Simulation summary

[DD-PBE0 on HSE06 geometries] zinc-blende GaAs [F-43m, No. 216], Be substitutional on Ga neighboring an O substitutional on As, charge -1, spin 1/2, about Cs symmetry, nucleus: As with 4 Ga at 2.46 Å, 6.21 Å from the atom with the most spin, mean of 2 alike (remark: this charge is never the stable one; rough, as it's sensitive to the k-mesh; the sign means little, as η is near 1): ⁷⁵As NQCC = -6.53 MHz
[PBEsol on HSE06 geometries] 4H-SiC [P63mc], As on Si's site next to F on C's site, 4H polytype, charge +1, spin 1/2, on the hexagonal site of Si and the quasi-cubic site of C, about C1 symmetry, nucleus: As with 3 C at 1.96 to 2.00 Å, part of the defect, 3.16 Å from the atom with the most spin: ⁷⁵As NQCC = -144 MHz, spin-up minus spin-down electron count in the atom's Voronoi cell = 0.076 electrons